First-principles data

Compound & Symmetry & Method & DOS at the Fermi level [per eV per atom] \\
\hline
Cs$_4$KCd$_3$F$_{12}$ & No. 229 & r2SCAN meta-GGA & 0.31 \\
Y$_{12}$Ni$_6$Ga & No. 204 & r2SCAN meta-GGA & 0.90 \\
CaAgAu$_2$ & No. 123 & r2SCAN meta-GGA & 0.27 \\
NbV$_2$Sn & No. 123 & r2SCAN meta-GGA & 0.49 \\
Zr$_3$IrGa$_5$ & No. 189 & r2SCAN meta-GGA & 0.33 \\
HfRuPdGa & No. 119 & r2SCAN meta-GGA & 0.24 \\
BaSrSn2 & Cmcm & r2SCAN meta-GGA & 0.33 \\
Rh$_2$PdInB & No. 123 & r2SCAN meta-GGA & 0.098 \\
PdAu$_3$I$_8$ & No. 12 & r²SCAN+rVV10 & 0.49 \\
Y4SiSbTe2 & P2/m & r²SCAN+rVV10 & 0.26 \\
Pd2Si & R-3m & r2SCAN meta-GGA & 0.22 \\
Er$_3$Pt$_4$ & No. 148 & r2SCAN meta-GGA & 0.33 \\
Co2NiRh & I-4m2 & r2SCAN meta-GGA & 0.71 \\
CuPtS$_4$ & No. 15 & r²SCAN+rVV10 & 0.20 \\
CaNi$_2$Sn$_2$ & No. 12 & r2SCAN meta-GGA & 0.56 \\
YSc$_2$Ag$_3$ & No. 123 & r2SCAN meta-GGA & 0.67 \\
Ru$_5$Pt$_7$ & No. 8 & r2SCAN meta-GGA & 0.88 \\
Ca$_2$Pd$_2$Cd & No. 71 & r2SCAN meta-GGA & 0.40 \\
LaCu$_2$Sn$_2$ & No. 139 & r2SCAN meta-GGA & 0.30 \\
Mg$_2$RuIrP$_2$ & No. 72 & r2SCAN meta-GGA & 0.34 \\
Ni$_7$Pt$_4$Ge & No. 8 & r2SCAN meta-GGA & 0.78 \\
Mn$_2$RhIr$_6$ & No. 12 & r2SCAN meta-GGA & 0.88 \\
Sc$_2$NiAu & No. 225 & r2SCAN meta-GGA & 0.70 \\
Sc$_5$Co$_4$Zn & No. 123 & r2SCAN meta-GGA & 0.42 \\